DFT results

Formula  Symmetry  Case  Functional  Remark  Result
free-standing HfO2 slab (parent phase: monoclinic P21/c, orientation: (111), cation layers: 5)  -  with 2 NH in place of 2 O per face in a 49 Å² surface unit cell  one-shot HSE06 on r2SCAN+rVV10 orbitals and geometries  not checked against measurements  surface energy (mean of both faces, relative to the crystal and free NH3 and H2O at 0 K) 1.9 J/m²; energy relative to the bulk monoclinic (P21/c) phase and free NH3 and H2O at 0 K 588.6 meV per cation; energy change from the bare film (per O replaced by NH, taking up NH3 and giving off H2O, negative if favorable) 0.895 eV
a free-standing (101) film of 8 cation layers cut from polar orthorhombic (Pca21) Hf0.5Zr0.5O2  -  polar axis c, Hf and Zr in alternate planes, at -3% biaxial strain, with 1 × (OH⁻ added on the positive face and H⁺ added on the negative face) per 35 Å² cell  r2SCAN+rVV10  not checked against measurements  surface energy (mean of both faces, relative to the equally strained crystal and free H2O at 0 K) 1.3 J/m²; energy relative to the bulk monoclinic (P21/c) phase without strain and free H2O at 0 K 480.1 meV per cation; energy of the equally strained crystal that it was cut from relative to the bulk monoclinic (P21/c) phase without strain 117.9 meV per cation
unsupported 5-cation-layer ZrO2 (011) slab cleaved from the centrosymmetric orthorhombic Pbcn phase  -  indices defined for lattice constants 5.0, 5.6, 5.2 Å, nothing adsorbed  r2SCAN+rVV10  not checked against measurements; the Pbcn crystal isn't quite a minimum; it may have no barrier to the lower form; only metastable  surface energy (mean of both faces) 1.9 J/m²; energy relative to the bulk monoclinic (P21/c) phase 1074.5 meV per cation; energy above the lowest structure found for this film 61 meV per cation; magnitude of the difference between its faces' vacuum levels 0.00 eV
NiSi  Pnma  (102) surface, outer planes as cut: Ni/Si/Ni/Si2 at depths of 0.0/0.5/0.6/0.9 Å, axes: 5.2 × 3.4 × 5.6 Å  r2SCAN+rVV10//rev-vdW-DF2  not checked against measurements  surface energy 2.3 J/m²
a free-standing (001) film of 3 cation layers cut from α-PbO2-type (Pbcn) TiO2  -  indexed on a 4.5 × 5.5 × 4.9 Å cell, bare  LDA on r2SCAN+rVV10 geometries  not checked against measurements  surface energy (mean of both faces) 1.6 J/m²; magnitude of the difference between its faces' vacuum levels 0.00 eV
CuAl  No. 12  (310) slab, outer planes as cut: Cu/Al/Cu/Cu at depths of 0.0/0.3/0.6/0.8 Å, axes: 12.1 × 4.1 × 6.9 Å  rev-vdW-DF2  not checked against measurements  surface energy (at mid-range chemical potentials) 1.7 J/m²; surface energy (Al-poor limit) 1.6 J/m²; surface energy (Al-rich limit) 1.7 J/m²
MoSi2 (molybdenum disilicide)  No. 139  (102) slab, outer planes as cut: Si/Si/Mo/Si at depths of 0.0/0.4/0.8/1.2 Å, axes: 3.2 × 3.2 × 7.9 Å  optB88-vdW//rev-vdW-DF2  not checked against measurements  surface energy (at mid-range chemical potentials) 2.5 J/m²
CoSi2  Fm-3m  (111) surface, outer planes as cut: Si/Co/Si/Si at depths of 0.0/0.8/1.5/3.1 Å  optB88-vdW//rev-vdW-DF2  not checked against measurements  surface energy 1.5 J/m²
Mo3Al  No. 223  (210) slab, outer planes as cut: Al/Mo/AlMo4/Mo at depths of 0.0/0.6/1.1/1.7 Å  rev-vdW-DF2  not checked against measurements  surface energy (at mid-range chemical potentials) 2.9 J/m²; surface energy (Al-poor limit) 3.0 J/m²; surface energy (Al-rich limit) 2.9 J/m²